formula	symmetry	case	method	result
ordered Ba0.5Sr0.5SeO3	R-3	Sb_{Se} center, sublattice concentration 1/8	HSEsol	calculated maximum gap around the Fermi energy 3.111 eV; calculated HOMO-LUMO gap 1.817 eV; total magnetization of the cell 1 μB; max. atomic spin moment ms 0.355 μB
V3PtN	Pm-3m	C substituting for N, 1 in 7	DFT-r2SCAN	lattice constant a 3.914 Å; mean dopant-site bond length (CN = 6) 1.971 Å; ΔV_atom/V_atom 0.356 %
RuIr2Si2	P-3m1	-	DFT-r2SCAN	enthalpy of formation -0.6 eV per atom
ordered In0.25Al0.75P0.5Sb0.5	P3m1	neutral Sb_{In} center, 32-atom supercell, referenced to the pure elements	TM	energy of formation 1.9 eV
ScAuSi (11-20) surface	P-6m2	film 6.3 angstroms in thickness	r²SCAN+rVV10	calculated VBM–CBM gap 0.0 eV
CoPt8	I4/mmm	(100) surface, 4.1 Å film	DFT-r2SCAN	net spin moment 0.7 μB per atom
VMo4Si3 (101) surface	I4/mcm	film 4.3 angstroms in thickness	DFT-HSE06	calculated VBM–CBM gap 0.0 eV
V3PO7	R3m	-	HISS	calculated VBM–CBM gap 4.2 eV